Computed values

compound	symmetry	system	theory	result
TaGe2	-	(0001) film, about 9 Å thick	DFT-PBEsol	lattice constant a 4.944 Å; lattice constant b 8.563 Å; mean distance to the nearest neighbour 2.607 Å; height between the outermost atoms 7.102 Å
hafnium orthosilicate(010) surface	Cmmm	9.8 Å film	DFT (LDA)	electron affinity 6.2 eV